First-principles data

According to r2SCAN, Na2MgHgF6 (R3) (uniaxial strain ε = -1% along [1-100]) has a ΔE vs. the undeformed cell of 0.243 meV atom⁻¹ and a uniaxial tensile stress (negative in compression) of -0.586 GPa.
At the Stillinger-Weber (force field) level, Hg4ZnSe2Te3 (Imm2) shows a wavenumber of the lowest-lying optical phonon at the Brillouin zone centre (negative if imaginary) of 32.80 cm⁻¹.